First-principles data

With r²SCAN-D4//ωB97X-D3(BJ), we obtain for dissociative electron ionisation of isolated Mo(CO)4(PF3) (products: Mo(CO)4, PF3⁺, 2 e⁻) (remark: not checked against measurements) a thermochemical threshold energy at 0 K of 12.54 eV.
With PBE0-D3(BJ)//ωB97X-D3(BJ), we obtain for the gas-phase ion-pair formation e⁻ + SiMe2(OMe)2 → SiMe(OMe)2⁺ + CH3⁻ + e⁻ (remark: not checked against measurements) a thermochemical threshold energy at 0 K of 10.00 eV.